Simulation summary

Q: What does r²SCAN give for Sc₆Ag₂CO (space group Fm3̄m)?
A: The bulk modulus B_0 is 104 GPa.

Q: What does r2SCAN+rVV10 give for CaNbRh (space group P4/nmm)?
A: The bulk modulus B_0 is 74 GPa.

Task: estimate the r2SCAN+rVV10 result for C₁₄H₁₂Cl₂O₂ (space group P1̄).
Answer: bulk modulus B_0 13 GPa

Task: estimate the r²SCAN result for LaNiSn (space group Pnma).
Answer: bulk modulus B_0 70 GPa

Q: What does r²SCAN give for ZrGeSb (space group P4/nmm)?
A: The bulk modulus B_0 is 105 GPa.

Q: What does r²SCAN give for VAuGa (space group P4/nmm)?
A: The bulk modulus B_0 is 115 GPa.

Task: estimate the r2SCAN+U result for Ba₃Fe₂Ge₄O₁₄ (space group C2).
Answer: bulk modulus B_0 91 GPa

Q: What does r²SCAN give for Lu₄Rh₇Ge₆ (space group Im3̄m)?
A: The bulk modulus B_0 is 156 GPa.

Task: estimate the r²SCAN result for PtSeCl (space group P4₂/mmc).
Answer: bulk modulus B_0 37 GPa

Q: What does r²SCAN give for Zr₄VN₄ (space group I4/m)?
A: The bulk modulus B_0 is 198 GPa.

Q: What does r²SCAN give for Mg₃PdSn (space group Pmma)?
A: The bulk modulus B_0 is 58 GPa.

Q: What does r²SCAN give for ScHfIn₆ (space group P4/mmm)?
A: The bulk modulus B_0 is 73 GPa.